Ge₂Bi₂SeSTe₃ (No. 8) by LDA (remark: doubtful: it includes the strain energy of another functional's geometry) -> Ge₂Bi₂Se₂Te₃–Ge₂Bi₂S₂Te₃ mixing energy (Cm endmembers as reference) 2.470 meV per atom